First-principles data

When Ba2SrMn2O8 (R-3m) (+1.5% biaxial strain in the (0001) plane) is calculated with r2SCAN+rVV10, the net moment is 0.3 μB/atom. We ran DFT-r2SCAN on KMgBi (P4/nmm, #129) (under 2 GPa) and found that its volume is 31 Å³/atom.